Calculated properties

formula & case & functional & remark & segregation energy from a substitutional site in bulk NiSi (negative if bound) (most stable site) [eV] \\
\hline
Si on the Ni site at the (111) twin boundary in MnP-type NiSi & one antisite per 1.14 nm² of boundary area & PBEsol & not checked against measurements & -1.43 \\